| compound | symmetry | case | method | theoretical band gap [eV] |
|---|---|---|---|---|
| orthorhombic Fe1 Sc6 Zn5(001) slab | Immm, no. 71 | thickness t = 20.6 Å | r2SCAN | 0.00 |
| tetragonal Ge1 Mg1 Ta1(100) slab | P4/nmm, no. 129 | thickness t = 11.9 Å | HSE06 | 0.00 |
| tetragonal ordered Ba$_{0.5}$Ca$_{0.5}$Te$_2$(100) slab | P4/nbm, no. 125 | thickness t = 13.8 Å | HSE06 | 1.48 |
| WAlO4 | C2/m | (110) surface, 4.8 Å film | HSE03 | 1.94 |